Compound  System  Functional  Remark  Result
the reaction CH3CH2OH* → CH3CHOH* + H* on Ir(111) precovered with 1.9 (MeCp) per nm²  1.61 nm² cell  RPBE//rev-vdW-DF2  the reactant is unbound in this method, so this means little  E_a from the adsorbed reactant 0.71 eV
reaction Al(C2H5)2(EtCp)* → Al(C2H5)2* + (EtCp)* on Al-terminated NiAl(100)  -  rev-vdW-DF2  this method missed its lab check; an adsorbate's ring lies on the surface, and has nearly left its metal  E_a from the adsorbed reactant 0.62 eV
surface reaction Rh(acac)(CO)2* -> Rh(CO)2* + acac* on the (211) surface of Rh precovered with 7.9 NH per nm²  1.78 nm² cell, acac: acetylacetonate  optB88-vdW//rev-vdW-DF2  the same calculation in rev-vdW-DF2 missed its lab check on clean surfaces' barriers; DFT didn't follow the whole path  E_a from the adsorbed reactant 1.34 eV; apparent activation energy relative to the gas-phase reactant -0.72 eV
detachment of the CCHCHCHCH ring from Ru(cyclo[CCHCHCHCH])(C2H5)(CO)2* on Ru(10-11), with the ring and Ru(C2H5)(CO)2 both remaining adsorbed  -  rev-vdW-DF2  this method missed its lab check; a ligand is bound by another atom than usual; an adsorbate's ring lies on the surface, and has nearly left its metal  E_a from the adsorbed reactant 0.88 eV
elementary step CH3CH(CH3)OH* → CH3CH(CH2)OH* + H* on (CH3)3CN-covered Mo(110) with 2.9 preadsorbed (CH3)3CN per nm²  lateral cell area: 1.75 nm²  optB88-vdW//rev-vdW-DF2  the same calculation in rev-vdW-DF2 missed its lab check on clean surfaces' barriers  E_a from the adsorbed reactant 0.88 eV; apparent activation energy relative to the gas-phase reactant 0.27 eV